With AM05+SOC, we obtain for Co2RuNi2Al5 in P4mm, no. 99 a theoretical energy band gap of 0.00 eV.
With TM, we obtain for Mn6BGe2 in P-62m, no. 189 a density of states within about 0.2 eV of the Fermi energy of 0.592 states/eV per atom, a spin polarization near the Fermi level of 14.66 % and a max. atomic spin moment m_s of 2.972 μ_B.